Computed values

According to HSE06-D3//r2SCAN+rVV10, EtSH adsorbed on Ge(100)-(2×1), with one H on each dimer atom (coverage 0.78 per nm², intact) (remark: not checked against measurements) has a binding energy to the surface (negative if bound) of -0.40 eV.
At the rev-vdW-DF2//r2SCAN+rVV10 level, SiH3(NEt2) adsorbed on fluorinated α-Al2O3(0001), with 15.3 bridging F per nm² (coverage 0.73 per nm², intact) (remark: not checked against measurements) shows a binding energy to the surface (negative if bound) of -0.36 eV.
At the rev-vdW-DF2//r2SCAN+rVV10 level, imidazole adsorbed on dried amorphous SiO2, with strained, exposed Si and 1.4 free OH per nm² (coverage 0.69 per nm², intact) (remark: the same calculation in r2SCAN+rVV10 missed its lab check; one small patch, and a learned potential made the glass; the surface is metastable, as it has a lower form) shows a binding energy to the surface (negative if bound) of -1.86 eV.
According to r2SCAN+rVV10, ZrCp(NMe2)3 adsorbed on TiN(111), with a full layer of O in the places of the next N (coverage 0.68 per nm², intact) (remark: not checked against measurements; an idealized termination; a bond of the surface opens) has a binding energy to the surface (negative if bound) of -2.11 eV.